1. rhombohedral B6Sb (R-3m, No. 166): r2SCAN meta-GGA electron band mass 0.21 m_0
2. tetragonal TaK3O8 (I-42m, No. 121), -0.8% biaxial strain in the (001) plane: SCAN electron band mass 1.53 m_0